Crystal & Method & Voigt–Reuss–Hill shear modulus [GPa] & E_Hill [GPa] & VRH Poisson's ratio & Aggregate compressional wave velocity V_P [km s⁻¹] & Transverse wave speed c_T in a polycrystalline solid [km s⁻¹] & lab value \\
\hline
alpha-PbO2-type TiO2 & PBEsol & 88.26 & 233.9 & 0.325 & 8.845 & 4.505 & TiO2 (phase not stated): Young's modulus 283 GPa (298 K, isotropic average from single-crystal elastic constants); TiO2 (rutile, P42/mnm): shear modulus 112.4 GPa (ultrasonic), Poisson's ratio 0.27, longitudinal speed of sound 9.15 km/s (polycrystal), transverse speed of sound 5.04 km/s \\